NbRu₂Ti (P4/mmm, No. 123), (110) surface, d_slab = 10.8 Å
functional: PET-OMAD-S (machine-learned potential)
specific surface energy: 2.35 J m-2

V2IrC (R3m), (11-20) surface, 4.2 Å film
functional: r2SCAN meta-GGA
specific surface energy: 3.28 J m-2

Hf2ZrC2N (P3m1), (11-20) surface, 4.9 Å film
functional: r2SCAN meta-GGA
specific surface energy: 3.71 J m-2

Au₂Hf₂In (P4₂/mnm, No. 136), (101) surface, d_slab = 10.2 Å
functional: PET-OMat-S (machine-learned potential)
specific surface energy: 1.37 J m-2